At the HSE12 level, iron metagermanate clinopyroxene in #15 shows a net magnetic moment of 0.80 μB/atom.

At the HSE12s level, Co$_{4}$IrNi$_{3}$ in #156 (remark: doubtful: the run may have ended in a false, metastable or unconverged electronic or spin state) shows a net magnetic moment of 1.46 μB/atom.

According to r²SCAN, the (100) surface of VSiSb in P4/nmm (7.0 Å film) has a net magnetic moment of 0.33 μB/atom.

According to PBEsol, a (11-20) film of PtPdNi2 (about 8 Å thick, with Zn for the outermost Pd) has a net magnetic moment of 0.46 μB/atom.

According to r²SCAN, ErTl in #221 has a net magnetic moment of 1.43 μB/atom.

At the AM05 level, the (110) CrFe$_{2}$V surface in #216 (thickness t = 6.0 Å) (remark: doubtful) shows a net magnetic moment of 0.66 μB/atom.

At the PBEsol level, the (100) Ce$_{2}$InPd$_{2}$ surface in #127 (thickness t = 3.8 Å) (remark: doubtful) shows a net magnetic moment of 0.50 μB/atom.

According to GAM, the (11-20) Cr$_{2}$GaN surface in #160 (thickness t = 8.5 Å) (remark: doubtful: the cells may be in different spin or electronic states, so their differences needn't come from the stated change) has a net magnetic moment of 0.42 μB/atom.

At the PBEsol level, the (100) BiO$_{2}$Pr$_{2}$ surface in #139 (thickness t = 5.9 Å) shows a net magnetic moment of 0.81 μB/atom.

At the r²SCAN level, Ag$_{12}$Au$_{4}$FeMn in #2 shows a net magnetic moment of 0.43 μB/atom.

At the PBEsol+SOC level, the (110) M-type gadolinium orthotantalate surface in #15 (thickness t = 4.8 Å) shows a net magnetic moment of 1.16 μB/atom.

According to r²SCAN, a two-dimensional crystal of Cl$_{6}$MgV$_{2}$ in #12 (2 ML) (remark: not the ground state) has a net magnetic moment of 0.67 μB/atom.